{"formula": "NH2/NH-terminated amorphous Si3N4 (4.3 NH2/nm², 4.3 NH/nm²)", "case": "reaction N-H* + Hf(MeCp)2Me(OMe) → N-Hf(MeCp)2Me* + MeOH (Hf(MeCp)2Me(OMe) = methoxo(methyl)bis(methylcyclopentadienyl)hafnium) at a full inhibitor layer of acetylacetone (enol) (bound by Hacac + NH2* → C5H7O2* + NH3; 3.4 per nm²), less one molecule per cell,, surface cell area 1.16 nm², p = 10 Pa", "xc": "transition-state theory on HSE06-D3(BJ)//r2SCAN+rVV10", "remark": "not checked against measurements; a higher saddle may lie on the way; a spectator ligand has slipped on or left its metal; its edge-sharing tetrahedra may be unusually reactive; one patch of a glass that a learned potential made; the slab has a lower form; with estimated vibrations", "base-10 logarithm of the unimolecular rate constant from the adsorbed state in s⁻¹ at 250 °C": -23.8}
{"formula": "an N vacancy near the interface of Si2N2O on Si(001)", "case": "0.7 Å into the amorphous Si2N2O from interface 2, at a site bonded to 3 Si", "xc": "r2SCAN meta-GGA", "remark": "one site in one model; one charge is only metastable; the defect moves or rebonds away from this site; the same calculation in HSE06 missed its lab check", "Et − Ev (+1/0), Si [eV]": 0.92, "Et − Ev (+1/-1), Si [eV]": 0.85, "Et − Ev (0/-1), Si [eV]": 0.78}
{"formula": "clean W(110) compared with amorphous SiO2 with an OH density of 4.1 nm⁻²", "case": "initial uptake of (cyclopentadienyl)trimethoxohafnium after the inhibitor acetylacetone (enol) (100 Pa; a layer with a one-molecule gap in each cell wherever it stays), precursor supplied at 10 Pa", "xc": "transition-state theory on optB88-vdW//r2SCAN+rVV10 (no better than guessing on published processes)", "remark": "r2SCAN+rVV10 missed its lab check on sticking probabilities; first steps on ideal surfaces, not a film's selectivity; one patch of a glass that a learned potential made; the limits are for a further step that takes 1 s or no time; the slab has a lower form; this approach missed its lab check on selectivity; uptake on W(110) is rough", "lower limit of log10 of the uptake-rate ratio W(110)/SiO2 at 150 °C": -1.1, "upper estimate of log10 of the uptake rate on W(110) relative to SiO2 at 150 °C": 0.0}
{"formula": "an O vacancy near the interface of amorphous Al2O3 on amorphous In3GaZn2O8", "case": "2.6 Å into the amorphous In3GaZn2O8 from interface 1, total charge 0, reaction: the O vacancy + H2 → 2 H on its cations", "xc": "RPBE", "remark": "one path at one site in one model; not checked against measurements", "ΔETS vs. neutral site + H2(g) [eV]": 1.90, "relative energy of the final state (zero: separated neutral site and H2 gas molecule) [eV]": 1.20}
{"formula": "amorphous indium gallium oxide (In:Ga = 1:1 in atomic ratio) with interstitial oxygen", "case": "site whose relaxed q = 0 state is a peroxy group, bonds in Å: first O to Ga 1.91 and In 2.34, second O to In 2.13 and 2.28", "xc": "HSE06 hybrid DFT", "remark": "a learned potential made the glass; not checked against measurements, and a related check on crystals missed; one site in one model; includes a lasting rearrangement of the glass", "transition level ε(0/2−) measured from the VBM [eV]": 1.60}
{"formula": "CCC(C)O(a) → CCO(a) + C2(a) on the ruthenium (10-11) surface", "xc": "harmonic transition-state theory on rev-vdW-DF2", "remark": "this method missed its lab check on barriers", "log10 of the forward rate constant in s⁻¹ at 200 °C": 6.1, "log10 of the forward rate constant in s⁻¹ at 300 °C": 7.3, "log10 of the forward rate constant in s⁻¹ at 400 °C": 8.2, "lg(k_rev/s⁻¹) at 300 °C, site-normalised, unit coverages": 2.2}
{"formula": "Si0.5Ge0.5(100), with OH on each dimer's Si and H on its Ge, on alternate sides of the row, after replacing 2.4 OH per nm² by Cl", "case": "periodic surface cell, 1.23 nm² in area", "xc": "r2SCAN+rVV10", "remark": "one random arrangement of the alloy", "no. of broken back bonds (whole cell)": 0.0}
{"formula": "Mg-doped zincblende GaN (12.5% cation substitution) with charge-compensating vacancies on 4.17% of the N sites", "case": "cell and ions relaxed to zero stress, single Ga42Mg6N46 SQS cell", "xc": "r2SCAN+rVV10", "mean net Bader charge of Ga [e]": 1.62, "mean net Bader charge of Mg [e]": 1.67, "mean net Bader charge of N [e]": -1.70}